{"compound": "tetragonal LaPo2Y", "space_group": "P4/mmm, #123", "method": "DFT-HSE06", "remark": "doubtful: the cell and its end members may not have kept one structure", "mixing energy relative to LaPo and YPo in the Fm-3m structure [meV atom⁻¹]": 27.57}